Computed values

1. indium gallium oxide (amorphous, 2 In per 1 Ga), O atom (bonded to 4 In; 3.86 Å from the defect) at interstitial H (charge -1; as a hydroxyl; nearest metals In at 2.5 Å, In at 2.6 Å, In at 2.7 Å, Ga at 2.8 Å and Ga at 3.1 Å): DFT-r2SCAN (remark: not checked against measurements; a learned potential made the glass; metals trap two of the electrons, and in HSE06 such forms are almost never as stable as charge +1; includes a lasting rearrangement of the glass; without the cell's charged background, about 0.2 eV higher per unit of positive charge; with the core hole its sign may differ) initial-state O 1s binding-energy shift (relative to its element's mean in the defect-free film) 0.58 eV, initial-state O 1s binding-energy shift (relative to the same atom without the defect) -0.01 eV
2. wurtzite AlN with 16.7% Zn and 16.7% Ti on the cation sublattice, (0001) thin film, in-plane biaxial strain -1%, one Al₃₂Zn₈Ti₈N₄₈ quasirandom supercell, homogeneous ferroelectric switching along the path through the planar h-BN-like configuration: HSE06 on r2SCAN+rVV10 geometries (remark: not checked against measurements) switching barrier 403.7 meV per formula unit
3. amorphous indium gallium zinc oxide with an atomic ratio of In:Ga:Zn = 3:1:2, O atom (bonded to 3 In and 1 Zn; 3.41 Å from the defect) at an O vacancy (charge +2; the missing O was bonded to 1 In, 1 Ga and 1 Zn; nearest metals Zn at 1.8 Å, Ga at 2.0 Å, In at 2.6 Å, In at 3.3 Å and In at 3.4 Å): DFT-r2SCAN (remark: such values missed their lab check; a learned potential made the glass; the structure isn't a minimum in HSE06) quadrupole coupling C_Q of ¹⁷O 4.07 MHz, field-gradient asymmetry η 0.45
4. theta-aluminium oxide (space group C2/m), Mg-Mg pair (Mg_Al–Mg_Al), charge +1, spin 3/2, on the Al site with 4 O at a mean 1.77 Å and the Al site with 6 O at a mean 1.93 Å, about C1 symmetry, nucleus: Al with 6 O at 1.88 to 1.93 Å, 1.88 Å from the atom with the most spin: DD-PBE0 on HSE06 geometries (remark: the isotropic part lacks core polarization) isotropic ²⁷Al hyperfine coupling a -6.90 MHz, axial ²⁷Al hyperfine coupling b (A∥ = a + 2b) 0.47 MHz
5. Zr (space group P63/mmc), dissolved Zn: DFT-r2SCAN (remark: this method missed its lab check on differences between solutes) equilibrium activation energy of diffusion by vacancies, from its most stable site 3.15 eV
6. third transition state in the aqueous cleavage of the Si-O bond of SiF3-OAl(OH)3⁻ (a cluster model of a silicate of Al) by water, 3 further explicit waters, in pure water, associative path; at this point: H transfer: ωB97M-V/SMD//B3LYP-D4 Si-O Wiberg bond order (bond to the leaving group) 0.63, intrinsic atomic orbital charge on the central Si 2.00 e, intrinsic atomic orbital charge on the leaving O -0.96 e
7. TiN(111), with a full layer of O in the places of the next N, and H on one O in three, surface O atom (bonded to 3 Ti, and to Hf of the adsorbate; 0.2 Å above the adsorbate-free surface's top heavy atom) beside reacted Hf(NEtMe)4 (turned into C12H35HfN4 (with H3 from the slab, on O)), coverage 0.62 per nm²: r2SCAN ΔSCF on r2SCAN+rVV10 geometries (remark: its lab check passed, but had no case like this; an idealized termination; other products may be lower; the hole is probably overscreened in this small cell) core-level O 1s binding energy (from the Fermi level, calibrated to one measured line) 531.34 eV
8. (101̄0) surface of GaN, capped with one NH₂ per top-layer Ga and one H per top-layer N, after uptake of 1.0 HF per nm², 0.99 nm² supercell: HSE06//r2SCAN+rVV10 highest occupied level of the slab's upper half (relative to vacuum) -6.25 eV, lowest unoccupied level of the slab's upper half (relative to vacuum) -2.43 eV
9. alpha-quartz germanium oxide, F-Al pair (F_O–Al_Ge), charge 0, atom: O with 1 Al at 1.70 Å and 1 Ge at 1.72 Å, 1.7 Å from the defect: HSE06 ΔSCF on r2SCAN geometries (remark: such values missed their lab check) core-level O 1s binding-energy shift (relative to the perfect crystal) -0.80 eV
10. Zn diffusion along the coincidence interface of Ru(0001) with O-terminated α-quartz SiO2(0001), near-coincidence 13:4 cell, rotated through 13.9°, SiO₂ layer under -0.9% and -0.9% in-plane strain: DFT-r2SCAN (remark: this method missed its lab check; an idealized interface) energy of the substitutional Zn above the most stable state of Zn there 0.21 eV, energy of the pair of substitutional Zn and a vacancy on Ru sites above the most stable state of Zn there 0.45 eV
11. reaction Rh(EtCp)(cod)* → Rh(cyclo[CH2CH2CHCHCH2CHCHCH])(EtCp)* + H* on Rh(211) precovered with 11.2 H per nm², 1.78 nm² cell, cod: 1,5-cyclooctadiene: harmonic transition-state theory on RPBE//rev-vdW-DF2 (remark: an adsorbate's ring lies on the surface, and has nearly left its metal; the barrier may be too high, as the path starts above the reactants' lowest state; may be too fast, as any rise to the separated fragments isn't counted; the reactant is unbound in this method, so this means little) log10 of the forward rate constant in s⁻¹ (200 °C) -0.3, log10 of the forward rate constant in s⁻¹ (300 °C) 2.0, log10 of the forward rate constant in s⁻¹ (400 °C) 3.6
12. rutile SnO2 (space group P42/mnm), Ag on Sn's site, charge 0, spin 1/2, about C2h symmetry, nucleus: O with 1 Ag at 2.03 Å and 2 Sn at 2.07 to 2.09 Å, 2.03 Å from the atom with the most spin, mean of 2 alike: r2SCAN on HSE06 geometries quadrupole coupling eQVzz/h of ¹⁷O 9.06 MHz, net spin on the atom (in its Voronoi cell) 0.033 electrons
13. clean (111)-oriented Cu₂O surface, C atom (bonded to 3 H and C; one of 2 alike) of intact adsorbed Ru(EtCp)2, coverage = 0.81/nm2: r2SCAN ΔSCF on r2SCAN+rVV10 geometries (remark: its lab check passed, but had no case like this; another termination may be more stable; the surface is metastable, as it has a lower form) core-level C 1s binding energy (from the vacuum level of the adsorbate-free surface, calibrated to one measured line) 289.96 eV
14. the reaction Pt(CH3)3(Cp)* → Pt(CH2)(CH3)2(Cp)* + H* on Si-terminated PtSi(011) (axes b < a < c) precovered with 2.5 H per nm², 1.58 nm² cell: harmonic transition-state theory on rev-vdW-DF2 (remark: this method missed its lab check on clean surfaces' barriers; any barrier to entering the layer is left out; may be too fast, as any rise to the separated fragments isn't counted) log10 of the reaction probability per collision from the gas (300 °C, if the layer doesn't block it) -7.4
15. Ru(0001) with a quarter monolayer of atomic oxygen adsorbed at hcp hollows in a (2×2) arrangement, C atom (in a molecule with no bond to the surface; bonded to 3 H and Si; C-Si 1.86 Å; one of 2 alike) of intact adsorbed SiMe3(OEt), coverage = 0.99/nm2: RPBE ΔSCF on r2SCAN+rVV10 geometries (remark: not checked against measurements; the hole is probably overscreened in this small cell) core-level C 1s binding-energy shift (relative to C bonded to 3 H and Si in gaseous SiMe3(OEt), after adding the adsorbate-free surface's work function) -0.16 eV
16. boron-assisted abstraction MoF₆* + B* → MoF₅* + BF* on Mo(321) precovered with 16.2 B per nm², supercell area of 1.11 nm²: harmonic transition-state theory on r2SCAN+rVV10//rev-vdW-DF2 (remark: the same calculation in rev-vdW-DF2 missed its lab check on clean surfaces' barriers; the search may have missed a lower arrangement of the layer; may be too fast, as any rise to the separated fragments isn't counted) log10 of the forward rate constant in s⁻¹ (200 °C, per site at unit coverages) -0.1, log10 of the forward rate constant in s⁻¹ (300 °C, per site at unit coverages) 2.2, log10 of the forward rate constant in s⁻¹ (400 °C, per site at unit coverages) 3.9
17. gallium zinc oxide (amorphous, 1 Ga per 1 Zn), O atom (neighbours Ga at 1.81 Å (which has 4 O), Ga at 1.81 Å (4 O), Zn at 2.07 Å (4 O); 3.29 Å from the defect) at an O vacancy (charge +2; the missing O was bonded to 2 Ga and 1 Zn; nearest metals Ga at 1.6 Å, Ga at 2.0 Å, Zn at 2.0 Å, Zn at 3.0 Å and Zn at 3.4 Å), smeared by 1 eV, energy axis anchored to the peak position measured for ZnO: r2SCAN with half a core hole (remark: not checked against measurements; a learned potential made the glass; includes a lasting rearrangement of the glass) peak cross-section of the O K-edge absorption (1st of 2 peaks) 1.30 Mb, peak cross-section of the O K-edge absorption (2nd of 2 peaks) 0.51 Mb
18. reaction Al(dmap)(CH3)2* → Al(CH3)2* + dmap* on Cu(111), dmap: 1-dimethylamino-2-propoxide: harmonic transition-state theory on optB88-vdW//rev-vdW-DF2 (remark: the same calculation in rev-vdW-DF2 missed its lab check on barriers; DFT didn't follow the whole path) log10 of the forward rate constant in s⁻¹ (200 °C) 1.0, log10 of the forward rate constant in s⁻¹ (300 °C) 3.1, log10 of the forward rate constant in s⁻¹ (400 °C) 4.6, log10 of the backward rate constant in s⁻¹ (300 °C, per site at unit coverages) 9.6, log10 of the reaction probability per collision from the gas (300 °C) -5.2
19. neutral complex [Cd(C₂H₄NO₂)₂(H₂O)₂] in water, distorted octahedral, singlet, ligand bound by 2 amine N and 2 carboxyl O; ligand, in any protonation state: glycinate: B3LYP-D4/C-PCM with no outer waters O-H bond length of the most positive H 0.971 Å, zero-point energy 487.7 kJ/mol, coordination number of Cd 6
20. gold in place of an tungsten atom in amorphous Ni₅₅W₄₅, mean value over the sites sampled: DFT-r2SCAN (remark: not checked against measurements; a learned potential made the glass; only 1 site gave a value; sites were chosen for an easy hop of the host's atom) binding energy to a neighbouring W vacancy (positive if they attract) 0.36 eV, barrier to hop into a neighbouring W vacancy 0.35 eV
21. reaction Co(tmeda)(C2H5)Cl* → Co(tmeda)(C2H4)Cl* + H* on Co(0001), tmeda: tetramethylethylenediamine: harmonic transition-state theory on rev-vdW-DF2 (remark: this method missed its lab check on barriers; the barrier may be far too high, as the path may not begin at the reactant's lowest pose; further bonds break past the saddle) log10 of the forward rate constant in s⁻¹ (200 °C) -3.0, log10 of the forward rate constant in s⁻¹ (300 °C) -0.4, log10 of the forward rate constant in s⁻¹ (400 °C) 1.4
22. indium zinc oxide (amorphous, 1 In per 2 Zn), H atom (neighbours Zn at 1.60 Å (which has 3 O), In at 1.82 Å (5 O); nearest O at 2.37 and 2.43 Å) at interstitial H (charge -1; as H on metal; nearest metals Zn at 1.6 Å, In at 1.8 Å, Zn at 2.4 Å, Zn at 2.9 Å and Zn at 3.1 Å): LAK on r2SCAN geometries (remark: such values missed their lab check, which had only other elements; a learned potential made the glass; usually not the lowest form at this charge) quadrupole coupling C_Q of ²H 0.102 MHz, field-gradient asymmetry η 0.11
23. HZO (space group Pc), Si-Mg pair (Si_Hf–Mg_Hf), polar orthorhombic phase, Hf and Zr in alternate (001) planes, charge -1, spin 1/2, about C1 symmetry, nucleus: Si with 4 O at 1.60 to 1.69 Å and 1 Zr at 2.94 Å, part of the defect, 3.24 Å from the atom with the most spin: DD-PBE0 on HSE06 geometries (remark: this charge is never the stable one; the isotropic part lacks core polarization) isotropic ²⁹Si hyperfine coupling a 1.96 MHz, axial ²⁹Si hyperfine coupling b (A∥ = a + 2b) -0.39 MHz
24. indium gallium oxide (amorphous, 1 In per 2 Ga), O atom (bonded to 2 In and 2 Ga; 3.42 Å from the defect) at interstitial H (charge -1; as a hydroxyl; nearest metals Ga at 2.3 Å, Ga at 2.5 Å, In at 2.5 Å, Ga at 2.9 Å and In at 3.0 Å): DFT-r2SCAN (remark: such values missed their lab check; a learned potential made the glass; metals trap two of the electrons, and in HSE06 such forms are almost never as stable as charge +1; includes a lasting rearrangement of the glass) quadrupole coupling C_Q of ¹⁷O 1.63 MHz, field-gradient asymmetry η 0.21
25. bixbyite indium sesquioxide, Ti-C pair (Ti_In–C_O), +1 charge state, on the indium site with 6 oxygen neighbors between 2.13 and 2.23 Å: DFT-r2SCAN Bader charge of O (one atom 1.5 Å from the defect's centre) -1.15 e, Bader charge of O (one atom 2.3 Å from the defect's centre) -1.28 e, Bader charge of O (one atom 2.4 Å from the defect's centre) -1.28 e, Bader charge of O (one atom 2.5 Å from the defect's centre) -1.29 e, Bader charge of O (one atom 2.9 Å from the defect's centre) -1.29 e, Bader charge of In (mean over 2 atoms 3.0 Å from the defect's centre, the lower in value of 2 sorts there) 1.79 e
26. monoclinic HfO2 (space group P21/c), Lu on Hf's site next to Lu on Hf's site, net spin 1 μB at charge +1 and 0 μB at charge 0: HSE06 + one-dimensional multiphonon theory (remark: the host also self-traps holes; from an extrapolated curve; such values missed their lab check badly, and real capture can be far faster) direct multiphonon capture cross-section at 150 K (hole capture at charge 0) 2.7e-15 cm²
27. β-Si₃N₄(0001) (NH₂: 6.0/nm², NH: 6.0/nm²), reaction N-H* + N-Mg(C5H5)* → (N)2Mg* + CpH (later ligand exchange; following N-H* + MgCp2 → N-Mg(C5H5)* + CpH; the grafted Mg is bonded to one N and two NH2 of the surface), cell area 1.50 nm²: transition-state theory on RPBE//r2SCAN+rVV10 (remark: r2SCAN+rVV10 missed its lab check on barriers) log10 of the rate constant of crossing the barrier in s⁻¹ (100 °C) -2.9, log10 of the rate constant of crossing the barrier in s⁻¹ (200 °C) 0.5, log10 of the rate constant of crossing the barrier in s⁻¹ (300 °C) 2.7, log10 of the rate constant of crossing the barrier in s⁻¹ (400 °C) 4.2
28. F⁻ attack on a GeH₂F-SiH₃ cluster representing SiGe with Ge–Si bond rupture in aqueous medium, 1 M etchant, +3 explicit H2O, direct reaction, no adduct formed: r2SCAN-D4/SMD//B3LYP-D4 (remark: this method missed its lab check; ωB97M-V's barriers for Ge and SiGe are far above those from measured etch rates) Gibbs energy barrier at 25 °C (largest rise from the reactants or any minimum reached first) 143.6 kJ/mol, log10 of the Eyring rate per bond in s⁻¹ (25 °C, 1 mol/L of etchant) -12.4
29. amorphous indium gallium zinc oxide with an atomic ratio of In:Ga:Zn = 5:1:3, O atom (of a hydroxyl; neighbours Zn at 2.20 Å (which has 5 O), In at 2.25 Å (6 O), In at 2.32 Å (5 O), In at 2.46 Å (6 O); H at 0.975 Å; 0.98 Å from the defect) at interstitial H (charge +1; as a hydroxyl; nearest metals Zn at 2.6 Å, In at 2.6 Å, In at 2.7 Å, In at 2.7 Å and In at 2.8 Å), smeared by 1 eV, energy axis anchored to the peak position measured for ZnO: r2SCAN with a full core hole (remark: not checked against measurements; a learned potential made the glass) peak cross-section of the O K-edge absorption (1st of 2 peaks) 1.08 Mb, peak cross-section of the O K-edge absorption (2nd of 2 peaks) 1.18 Mb
30. Si₂N₂O/Si(001) interface, Si dangling bond (backed by three Si, a centre of the Pb family) with added OH near the interface, Si side of interface 1, d = 0.9 Å: HISS (remark: one site in one model; the site was built around H, so may be tight; a lower structure may be missing; its depth differs with its charge; not checked against measurements) passivation reaction energy (negative if exothermic) exchanging atoms with O2 molecules and H2 molecules (Fermi level at mid-gap of Si) -4.01 eV, passivation reaction energy (negative if exothermic) from H2O, releasing 1/2 H2 (Fermi level at mid-gap of Si) -1.25 eV
31. monoclinic gallia, C-Be pair (C_O–Be_Ga), charge +3, on the Ga site with 6 O at 1.94 to 2.07 Å and the O site with 4 Ga at 1.87 to 2.07 Å, atom: Be with 4 O at 1.56 to 1.82 Å and 2 Ga at 2.53 Å, part of the defect: r2SCAN ΔSCF (remark: such values missed their lab check, which had only other elements; functionals differ on Be's initial-state shifts) initial-state part of the Be 1s shift (relative to Be on Ga's site at charge -1) 2.21 eV, final-state (screening) part of the Be 1s shift (relative to Be on Ga's site at charge -1) -0.06 eV
32. SiMe4 adsorbed on Si(100)-(2×1), with one NH2 and one H on each dimer, and every NH2 on the same side of the row, adsorbed as the whole molecule, 0.85 per square nanometre: r2SCAN+rVV10 deformation energy of the surface 0.03 eV, deformation energy of the adsorbate 0.01 eV, interaction energy of the deformed adsorbate and surface -0.41 eV, nonlocal dispersion term of the adsorption energy -0.26 eV